First-principles data

| Crystal | Space group | Theory | Magnetic moment per atom [μ_B/atom] |
|---|---|---|---|
| Li2O4TiZn | I-42m, No. 121 | HSE | 0.0 |
| GaLiMnRh | F-43m, No. 216 | r²SCAN | 0.0 |
| FeB-type HfSi | - | r²SCAN | 0.0 |
| Ba2PbPd2 | Fdd2, No. 43 | r²SCAN | 0.0 |
| Bi2MnO6 | P42/mnm | r²SCAN+U | 0.0 |
| Ge2LiMnO6 | Pmna, No. 53 | r²SCAN+U+rVV10 | 0.0 |
| Cl7CsCu2Na2 | P2/c, No. 13 | r²SCAN+rVV10 | 0.0 |
| Li2NiO2 | P-3m1, No. 164 | r²SCAN | 0.0 |